Simulation summary

Calculations on AlIn3Sb2Bi2 (Fmm2) with DFT (PBEsol) yield a transverse acoustic velocity v_T in polycrystalline form of 1.718 km s⁻¹ and a θ_D from the mean sound velocity of 175.3 K.
With DFT (LDA), we obtain for PbCaF6 (Fm-3m) (at 4 GPa) a volume per atom of 18.0 Å^3/atom.
Calculations on Al5PAsSb3 (Imm2) with r²SCAN+D3(BJ) yield a volume per atom of 25.8 Å^3/atom.
With SCAN+rVV10, we obtain for Na2TiTeO6 (R3) a volume per atom of 12.1 Å^3/atom.
Calculations on bixbyite In2O3 (Ia-3) with DFT (PBEsol) yield an E_form of -1.65 eV/atom. In experiments on it, the formation enthalpy is -925.79 kJ/mol (cubic, 298.15 K).
With DFT (PBEsol), we obtain for IrTi3Zr2 (R-3m) a bulk modulus of 147 GPa.
Calculations on BiSc2AgSe2 (I-4m2) with MS0 yield a calculated band gap of 1.35 eV.
Calculations on CdPb3S4 (R3m) (at 0.5 GPa) with HSE12 yield a calculated lowest direct band-gap energy E_dir of 2.229 eV.
Calculations on SnSiC (P-3m1) (-1.5% uniaxial strain along [1-100]) with DFT (PBEsol) yield a volume per atom of 17.5 Å^3/atom.
With hybrid DFT (HSE06), we obtain for YBS3 (C2/m) (+2.25% biaxial strain in the (001) plane) a volume per atom of 18.5 Å^3/atom.
With LDA+SOC, we obtain for Ta2LiNaS4 (P-3m1) (-1% biaxial strain in the (0001) plane) an E(ε) − E(0) of 2.379 meV per atom and a mean in-plane stress (negative in compression) of -2.444 GPa.
With PBEsol+DMFT, we obtain for MoCo3N4 (Pmn21) a long-time d-shell moment in the paramagnet (maximum over sites) of 0.264 μ_B, a largest equal-time local magnetic moment of any d shell of 1.699 μ_B and a mass enhancement m*/m of 1.405.